{"compound": "amorphous In2O3", "system": "In atom (bonded to 5 O; 3.99 Å from the defect) at an O vacancy (charge 0; the missing O was bonded to 4 In; nearest metals In at 1.7 Å, In at 2.2 Å, In at 2.3 Å, In at 2.6 Å and In at 3.8 Å)", "method": "LAK on r²SCAN geometries", "remark": "such values missed their lab check, which had only other elements; a learned potential made the glass; it may ionize in a larger cell; includes a lasting rearrangement of the glass", "quadrupole coupling C_Q of ¹¹⁵In [MHz]": -174}
{"compound": "amorphous indium-gallium oxide (3:1 In:Ga)", "system": "In atom (neighbours O at 2.01, 2.04, 2.05, 2.23 and 2.43 Å; nearest metal Ga at 3.28 Å; 2.23 Å from the defect) at an O vacancy (charge +2; the missing O was bonded to 3 In and 1 Ga; nearest metals In at 1.9 Å, In at 2.2 Å, Ga at 2.4 Å, In at 2.6 Å and In at 3.3 Å)", "method": "LAK on r²SCAN geometries", "remark": "such values missed their lab check, which had only other elements; a learned potential made the glass", "quadrupole coupling C_Q of ¹¹⁵In [MHz]": 270, "field-gradient asymmetry η": 0.13}
{"compound": "amorphous indium-zinc oxide (2:1 In:Zn)", "system": "In atom (bonded to 5 O; 3.26 Å from the defect) at an O vacancy (charge +2; the missing O was bonded to 1 In and 3 Zn; nearest metals Zn at 1.8 Å, Zn at 2.0 Å, In at 2.7 Å, Zn at 2.7 Å and In at 3.3 Å)", "method": "r²SCAN", "remark": "such values missed their lab check, which had only other elements; a learned potential made the glass", "quadrupole coupling C_Q of ¹¹⁵In [MHz]": 261, "field-gradient asymmetry η": 0.69}
{"compound": "amorphous In-Ga oxide (In:Ga = 2:1)", "system": "In atom (bonded to 6 O; 3.43 Å from the defect) at an O vacancy holding two H (charge 0; as two H on metals; the missing O was bonded to 1 In and 2 Ga; nearest metals Ga at 2.0 Å, Ga at 2.1 Å, In at 2.4 Å, In at 2.9 Å and Ga at 3.6 Å)", "method": "HSE06 on r²SCAN geometries", "remark": "such values missed their lab check, which had only other elements; a learned potential made the glass", "quadrupole coupling C_Q of ¹¹⁵In [MHz]": 208}
{"compound": "amorphous InGaZnO4", "system": "In atom (bonded to 6 O; 3.69 Å from the defect) at an O vacancy with one H 2.6 Å away (charge -1; as H on metal; the missing O was bonded to 1 In, 1 Ga and 1 Zn; the metals nearest to the vacant site are In at 1.5 Å, Ga at 1.6 Å, Ga at 2.6 Å, Ga at 3.5 Å and Ga at 3.6 Å)", "method": "HSE06 on r²SCAN geometries", "remark": "such values missed their lab check, which had only other elements; a learned potential made the glass; the structure isn't a minimum in HSE06; metals trap two of the electrons, and in HSE06 such forms are almost never as stable as charge +1", "quadrupole coupling C_Q of ¹¹⁵In [MHz]": -113}
{"compound": "amorphous InGaZnO_x (In/Ga/Zn molar ratio 2/3/1)", "system": "In atom (with a share of the trapped electrons; neighbours O at 2.17, 2.27, 2.27 and 2.40 Å; H at 1.91 Å; nearest metal Ga at 2.82 Å; 1.77 Å from the defect) at an O vacancy holding one H (charge -1; as H on metal; the missing O was bonded to 1 In, 1 Ga and 1 Zn; nearest metals In at 1.8 Å, Zn at 2.1 Å, Ga at 2.3 Å, In at 3.2 Å and In at 3.3 Å)", "method": "r²SCAN", "remark": "such values missed their lab check, which had only other elements; a learned potential made the glass; it may ionize in a larger cell; metals trap two of the electrons, and in HSE06 such forms are almost never as stable as charge +1; includes a lasting rearrangement of the glass", "quadrupole coupling C_Q of ¹¹⁵In [MHz]": 279, "field-gradient asymmetry η": 0.30}
{"compound": "amorphous InGaZnO_x (In/Ga/Zn molar ratio 3/2/1)", "system": "In atom (bonded to 6 O; 2.89 Å from the defect) at interstitial H (charge +1; as a hydroxyl; nearest metals Ga at 2.4 Å, Zn at 2.4 Å, Zn at 2.6 Å, In at 2.6 Å and In at 2.7 Å)", "method": "r²SCAN", "remark": "such values missed their lab check, which had only other elements; a learned potential made the glass", "quadrupole coupling C_Q of ¹¹⁵In [MHz]": 150, "field-gradient asymmetry η": 0.65}
{"compound": "amorphous indium-zinc oxide (5:1 In:Zn)", "system": "In atom (bonded to 4 O; 3.63 Å from the defect) at an O vacancy (charge 0; the missing O was bonded to 3 In; nearest metals In at 1.8 Å, In at 1.9 Å, In at 2.2 Å, Zn at 3.4 Å and Zn at 3.5 Å)", "method": "HSE06 on r²SCAN geometries", "remark": "such values missed their lab check, which had only other elements; a learned potential made the glass; it may ionize in a larger cell; includes a lasting rearrangement of the glass", "quadrupole coupling C_Q of ¹¹⁵In [MHz]": 284}